{"formula": "TiV5W6(001) slab", "sg": "#71", "case": "6.5 Å thick layer", "xc": "r2SCAN meta-GGA", "⟨d_NN⟩ [Å]": 2.633, "extent of the slab's atomic coordinates along the surface normal [Å]": 4.363, "shortest nearest-neighbor distance [Å]": 2.607}
{"formula": "ZrPdSn(010) slab", "sg": "#62", "case": "9.0 Å thick layer", "xc": "DFT (PBEsol)", "⟨d_NN⟩ [Å]": 2.710, "extent of the slab's atomic coordinates along the surface normal [Å]": 7.304, "shortest nearest-neighbor distance [Å]": 2.579}